compound & system & functional & remark & reaction energy from isolated reactants to isolated products [eV] \\
\hline
Si dangling bond (two Si and one O back bonds) near the interface of La-doped HfO₂/SiO₂/Si(001) & 0.4 Å into the Si from interface 4, the lower (001) face of Si against SiO2, total charge 0, reaction: Si• + H2 → Si-H + H & LC-ωPBE & one path at one site in one model; the same calculation in HSE06 missed its lab check & 0.77 \\
As_2O≡Ga• centre near the interface of Al₂O₃ on cation-terminated In₀.₅Ga₀.₅As(001) & 0.5 Å into the In0.5Ga0.5As from interface 2, the lower cation-terminated (001) face of In0.5Ga0.5As against Al2O3, total charge 0, reaction: Ga-H + HCl → Ga-Cl + H2 & DFT-HSE06 & one path at one site in one model; an end point may not be fully relaxed; not checked against measurements & -0.84 \\
a Ga dangling bond (backed by three N) near the interface of SiO2 on the polar faces of GaN & 0.7 Å into the GaN from interface 1, the Ga face, (0001), of GaN against SiO2, total charge 0, reaction: Ga• + H2 → Ga-H + H & DFT-r2SCAN & one path at one site in one model; not checked against measurements & 1.33 \\
N dangling bond bonded to two Ga and one Al, close to the interface of Si₃N₄ on polar Al₀.₂₅Ga₀.₇₅N faces & 0.9 Å into the Al0.25Ga0.75N from interface 2, the N face, (000-1), of Al0.25Ga0.75N against Si3N4, total charge 0, reaction: N• + H2 → N-H + H & r²SCAN+rVV10 & one path at one site in one model; not checked against measurements & -0.18 \\
Ge dangling bond backed by two Ge atoms and one Si atom near the interface of SiO₂ on Si₀.₂₅Ge₀.₇₅(001) at its own lattice constant & 0.5 Å into the Si0.25Ge0.75 from interface 2, total charge 0, reaction: Ge• + H2 → Ge-H + H & r²SCAN+rVV10 & one path at one site in one model; the same calculation in HSE06 missed its lab check & 1.33 \\
near-interface indium dangling bond (backed by two phosphorus atoms and one oxygen atom) in a stack of Al₂O₃ on indium-terminated InP(001) & 0.5 Å into the InP from interface 1, the upper cation-terminated (001) face of InP against Al2O3, total charge 0, reaction: In• + HCl → In-Cl + H & DFT-r2SCAN & one path at one site in one model; not checked against measurements & 0.56 \\
a Si dangling bond (backed by two Si and one Ge) near the interface of HfO2/SiO2 on Si0.75Ge0.25(001) strained to Si & 0.4 Å into the Si0.75Ge0.25 from interface 1, the upper (001) face of Si0.75Ge0.25 against SiO2, total charge 0, reaction: Si• + HF → Si-F + H & DFT-HSE06 & one path at one site in one model; not checked against measurements & 0.26 \\
undercoordinated Si atom with three O neighbours near the interface in model 3 of SiO₂ on Si(001) & 3.6 Å into the amorphous SiO2 from interface 2, total charge 0, reaction: Si• + HCl → Si-Cl + H & DFT-HSE06 & one path at one site in one model; not checked against measurements & -0.37 \\
near-interface C dangling bond with three Si back-bonds at Al₂O₃/4H-SiC(0001) & 0.9 Å into the 4H-SiC from interface 2, the C face, (000-1), of 4H-SiC against Al2O3, total charge 0, reaction: C• + H2 → C-H + H & DFT-r2SCAN & one path at one site in one model; the same calculation in HSE06 missed its lab check & 0.45 \\
Si dangling bond back-bonded to three C atoms near the interface of SiO₂ on the polar faces of 4H-SiC (model 3) & 0.6 Å into the 4H-SiC from interface 1, the Si face, (0001), of 4H-SiC against SiO2, total charge 0, reaction: Si• + H2 → Si-H + H & r²SCAN+rVV10 & one path at one site in one model; the same calculation in HSE06 missed its lab check & 0.74 \\
near-interface Ge dangling-bond defect backed by one Ge and two Si at SiO₂ on relaxed Si₀.₅Ge₀.₅(001) & 1.4 Å into the Si0.5Ge0.5 from interface 1, total charge 0, reaction: Ge• + H2 → Ge-H + H & HISS & one path at one site in one model; an end point may not be fully relaxed; the same calculation in HSE06 missed its lab check & 1.38 \\
a Ga dangling bond (backed by two As and one O) near the interface of Al2O3 on Ga-terminated GaAs(001) & 0.5 Å into the GaAs from interface 2, the lower cation-terminated (001) face of GaAs against Al2O3, total charge 0, reaction: Ga• + H2 → Ga-H + H & r²SCAN+rVV10 & one path at one site in one model; not checked against measurements & 1.36 \\
near-interface Ga dangling bond backed by three As, HfO₂ on GaAs(110) & 1.0 Å into the GaAs from interface 2, the lower (110) face of GaAs against HfO2, total charge 0, reaction: Ga• + H2 → Ga-H + H & r²SCAN+rVV10 & one path at one site in one model; not checked against measurements & 1.54 \\
unsaturated Si bond with three Si back-bonds near the SiO₂/Si₀.₇₅Ge₀.₂₅(001) interface, Si₀.₇₅Ge₀.₂₅ being strained to Si & 0.8 Å into the Si0.75Ge0.25 from interface 2, total charge 0, reaction: Si• + HCl → Si-Cl + H & DFT-HSE06 & one path at one site in one model; not checked against measurements & 1.26 \\
an N dangling bond (backed by three Ga) near the interface of Al2O3 on GaN(0001) & 1.1 Å into the GaN from interface 2, the N face, (000-1), of GaN against Al2O3, total charge 0, reaction: N• + H2 → N-H + H & RPBE & one path at one site in one model; not checked against measurements & 0.02 \\